HSE06 gives orthorhombic Pca2_1 Hf0.5Zr0.5O2 with La and Si on 6.25% and 3.12% of the cation sites and compensating V_O on 1.56% of the O sites (fully relaxed, single Zr15Hf14La2SiO63 SQS) (remark: not checked against measurements) a mean electronic dielectric constant of 4.44.
HSE06 predicts that gallium- and fluorine-doped tetragonal ZrO2 (space group P42/nmc) with Ga on 6.25% of the cation sites and F on 3.12% of the anion sites (fully relaxed, single Zr30Ga2O62F2 SQS) (remark: not checked against measurements; the tetragonal cell is distorted, and is tetragonal only on average) has a mean electronic dielectric constant of 4.54.
PBEsol predicts that P21/c Hf0.5Zr0.5O2 with 6.25% of the cations replaced by Ge and 6.25% by Ti (fully relaxed, single Hf14Zr14Ge2Ti2O64 SQS) (remark: not checked against measurements) has a mean electronic dielectric constant of 5.25.
LDA predicts that the monoclinic polymorph of HfO2 (space group P21/c) (epitaxially strained to the (101) plane of the polar phase at -1% biaxial strain, in its own lowest-energy orientation) (remark: not checked against measurements; the monoclinic phase is strongly distorted) has a mean electronic dielectric constant of 4.96.
PBEsol gives tetragonal (P42/nmc) HfO2 with Ce on 3.12% of the cation sites (stress-free, one quasi-random Hf31CeO64 cell) (remark: not checked against measurements) a mean electronic dielectric constant of 5.28.
PBEsol gives the tetragonal (P42/nmc) phase of Hf0.5Zr0.5O2 doped with Y on 6.25% of cation sites, with 1.56% of the O sites vacant for charge compensation (Hf15Zr15Y2O63 SQS supercell, one configuration, matched to the polar phase's (111) plane at -1% biaxial strain, own lowest-energy orientation) (remark: not checked against measurements; the tetragonal cell is distorted, and is tetragonal only on average) a mean electronic dielectric constant of 5.28.
PBEsol predicts that m-phase HfO2 (P21/c) with a tin content of 37.5% of all cations (fully relaxed, single Hf20Sn12O64 SQS) (remark: not checked against measurements; the monoclinic phase is strongly distorted) has a mean electronic dielectric constant of 4.90.
r2SCAN+rVV10 gives the tetragonal polymorph of Hf0.5Zr0.5O2 (P42/nmc) with 9.38% of its cation sites taken by Al and 9.38% by P (fully relaxed, single Hf13Zr13Al3P3O64 SQS) (remark: not checked against measurements; the tetragonal cell is distorted, and is tetragonal only on average) a mean electronic dielectric constant of 4.57.
PBEsol gives polar orthorhombic (Pca21) HfO2 with Y on 12.5% of the cation sites, Si on 6.25% of the cation sites and compensating vacancies on 3.12% of the O sites (stress-free, one quasi-random Hf26Y4Si2O62 cell) (remark: not checked against measurements; the polar phase is strongly distorted) a mean electronic dielectric constant of 4.84.
r2SCAN predicts that the tetragonal (P42/nmc) phase of ZrO2 doped with Ca on 3.12% of cation sites, with 1.56% of the O sites vacant for charge compensation (Zr31CaO63 SQS supercell, one configuration, matched to the polar phase's (111) plane at +2% biaxial strain, own lowest-energy orientation) (remark: not checked against measurements; the tetragonal cell is distorted, and is tetragonal only on average) has a mean electronic dielectric constant of 4.96.
r2SCAN+rVV10 gives HfO2:(Lu,Ta) in the polar Pca2₁ phase, on 6.25% and 6.25% of cation sites respectively (fully relaxed, single Hf28Lu2Ta2O64 SQS) (remark: not checked against measurements) a mean electronic dielectric constant of 4.77.
r2SCAN+rVV10 predicts that polar orthorhombic (Pca21) HfO2 with Sn on 25% of the cation sites (stress-free, one quasi-random Hf24Sn8O64 cell) (remark: not checked against measurements) has a mean electronic dielectric constant of 4.68.
LDA predicts that tetragonal (P42/nmc) ZrO2 with Mg on 3.12% of the cation sites and compensating vacancies on 1.56% of the O sites (clamped to the polar phase's (111) plane at +3% biaxial strain, in its own lowest orientation, one quasi-random Zr31MgO63 cell) (remark: not checked against measurements; the tetragonal cell is distorted, and is tetragonal only on average) has a mean electronic dielectric constant of 5.38.
PBEsol gives the tetragonal (P42/nmc) phase of HfO2 doped with Mg on 3.12% of cation sites, with 1.56% of the O sites vacant for charge compensation (Hf31MgO63 SQS supercell, one configuration, matched to the polar phase's (001) plane at -3% biaxial strain, own lowest-energy orientation) (remark: not checked against measurements; the tetragonal cell is distorted, and is tetragonal only on average) a mean electronic dielectric constant of 5.07.
PBEsol gives ZrO2:(Ge,Ti) in the polar Pca2₁ phase, on 3.12% and 3.12% of cation sites respectively (fully relaxed, single Zr30GeTiO64 SQS) (remark: not checked against measurements) a mean electronic dielectric constant of 5.55.
HSE06 predicts that the tetragonal (P42/nmc) phase of Hf0.75Zr0.25O2 doped with Sr on 3.12% of cation sites, with 1.56% of the O sites vacant for charge compensation (fully relaxed, single Hf23Zr8SrO63 SQS) (remark: not checked against measurements; the tetragonal cell is distorted, and is tetragonal only on average) has a mean electronic dielectric constant of 4.47.
r2SCAN+rVV10 predicts that the tetragonal (P42/nmc) phase of Hf0.5Zr0.5O2 doped with Ga on 12.5% of cation sites, with 3.12% of the O sites vacant for charge compensation (Hf14Zr14Ga4O62 SQS supercell, one configuration, matched to the polar phase's (001) plane at 0% biaxial strain, own lowest-energy orientation) (remark: not checked against measurements; the tetragonal cell is distorted, and is tetragonal only on average) has a mean electronic dielectric constant of 4.75.
r2SCAN+rVV10 gives the tetragonal (P42/nmc) phase of Hf0.5Zr0.5O2 doped with B on 12.5% of cation sites, with 3.12% of the O sites vacant for charge compensation (fully relaxed, single Hf14Zr14B4O62 SQS) (remark: not checked against measurements; the tetragonal cell is distorted, and is tetragonal only on average; the cell is held, and may deform if free) a mean electronic dielectric constant of 4.69.
LDA predicts that the tetragonal (P42/nmc) phase of Hf0.5Zr0.5O2 doped with Ca on 6.25% of cation sites, with 3.12% of the O sites vacant for charge compensation (Hf15Zr15Ca2O62 SQS supercell, one configuration, matched to the polar phase's (001) plane at +2% biaxial strain, own lowest-energy orientation) (remark: not checked against measurements; the tetragonal cell is distorted, and is tetragonal only on average) has a mean electronic dielectric constant of 5.17.
LDA predicts that tetragonal (P42/nmc) ZrO2 with Ga on 6.25% of the cation sites and V on 6.25% of the cation sites (stress-free, one quasi-random Zr28Ga2V2O64 cell) (remark: not checked against measurements; the tetragonal cell is distorted, and is tetragonal only on average) has a mean electronic dielectric constant of 5.57.
r2SCAN+rVV10 gives monoclinic (P21/c) HfO2 with Al on 12.5% of the cation sites and compensating vacancies on 3.12% of the O sites, with the dopants clustered on neighbouring sites (stress-free, Hf28Al4O62 cell) (remark: not checked against measurements) a mean electronic dielectric constant of 4.39.
PBEsol predicts that tetragonal (P42/nmc) HfO2 with Al on 6.25% of the cation sites and compensating vacancies on 1.56% of the O sites (clamped to the polar phase's (001) plane at 0% biaxial strain, in its own lowest orientation, one quasi-random Hf30Al2O63 cell) (remark: not checked against measurements; the tetragonal cell is distorted, and is tetragonal only on average) has a mean electronic dielectric constant of 5.00.
HSE06 predicts that polar orthorhombic (Pca21) Hf0.5Zr0.5O2 with Sb on 6.25% of the cation sites and compensating vacancies on 1.56% of the O sites (stress-free, one quasi-random Hf15Zr15Sb2O63 cell) (remark: not checked against measurements) has a mean electronic dielectric constant of 4.65.
PBEsol predicts that polar orthorhombic (Pca21) HfO2 with Y on 12.5% of the cation sites and compensating vacancies on 3.12% of the O sites, with the dopants filling adjacent cation planes in turn, normal to the polar phase's c axis (stress-free, Hf28Y4O62 cell) (remark: not checked against measurements; a more distorted form of the stress-free polar phase is lower) has a mean electronic dielectric constant of 4.99.
r2SCAN+rVV10 predicts that ZrO2:(Y,Mo) in the polar Pca2₁ phase, on 12.5% and 6.25% of cation sites respectively (fully relaxed, single Zr26Y4Mo2O64 SQS) (remark: not checked against measurements) has a mean electronic dielectric constant of 5.10.
PBEsol gives tetragonal (P42/nmc) HfO2 with Si on 12.5% of the cation sites (stress-free, one quasi-random Hf28Si4O64 cell) (remark: not checked against measurements; the tetragonal cell is distorted, and is tetragonal only on average; the cell is held, and may deform if free) a mean electronic dielectric constant of 4.91.
LDA gives monoclinic (P21/c) ZrO2 with Sc on 12.5% of the cation sites and compensating vacancies on 3.12% of the O sites (stress-free, one quasi-random Zr28Sc4O62 cell) (remark: not checked against measurements) a mean electronic dielectric constant of 5.17.
r2SCAN+rVV10 predicts that ZrO2:(Lu,Ta) in the polar Pca2₁ phase, on 3.12% and 3.12% of cation sites respectively (fully relaxed, single Zr30LuTaO64 SQS) (remark: not checked against measurements) has a mean electronic dielectric constant of 5.06.
r2SCAN+rVV10 predicts that Ta-doped t-HfO2 (P42/nmc) with 12.5% of cation sites substituted and 3.12% of cation sites vacant for charge compensation (fully relaxed, single Hf27Ta4O64 SQS) (remark: not checked against measurements; the tetragonal cell is distorted, and is tetragonal only on average) has a mean electronic dielectric constant of 4.82.
LDA gives monoclinic (P21/c) HfO2 with Zr on 50% of the cation sites, with the dopants filling adjacent cation planes in turn, normal to the polar phase's a axis (stress-free, Hf16Zr16O64 cell) (remark: not checked against measurements) a mean electronic dielectric constant of 5.14.
r2SCAN predicts that Si-doped monoclinic (P21/c) ZrO2 with 6.25% of the cation sites substituted, the dopants filling adjacent cation planes in turn, normal to the polar phase's c axis (Zr30Si2O64 periodic cell, no epitaxial constraint, relaxed lattice) (remark: not checked against measurements; the monoclinic phase is strongly distorted) has a mean electronic dielectric constant of 4.71.
PBEsol predicts that tetragonal (P42/nmc) Hf0.5Zr0.5O2 with Be on 3.12% of the cation sites and compensating vacancies on 1.56% of the O sites (stress-free, one quasi-random Zr16Hf15BeO63 cell) (remark: not checked against measurements; the tetragonal cell is distorted, and is tetragonal only on average; the cell is held, and may deform if free) has a mean electronic dielectric constant of 5.26.